DFT results

[DFT-PBEsol] Pd₈SnPb₃ intermetallic (Pm, #6): average distance from Sn to its 10 nearest neighbors = 2.795 Å, average distance from Pb to its 10 nearest neighbors = 2.851 Å
[DFT-r2SCAN] Au₂Ag₄InSn₃ intermetallic (Amm2, #38): average distance from Sn to its 10 nearest neighbors = 3.206 Å